When Sn (Ia-3) is calculated with DFT-PBEsol (remark: doubtful), the D(E) averaged from about 0.2 eV below to about 0.2 eV above E<sub>F</sub> is 0.361 states/eV per atom. We ran DFT-PBEsol on the (100) surface plane of Nb<sub>2</sub>C (niobium carbide) (Pnma, #62) (10.9 Å thick) and found that its D(E) averaged from about 0.2 eV below to about 0.2 eV above E<sub>F</sub> is 0.726 states/eV per atom.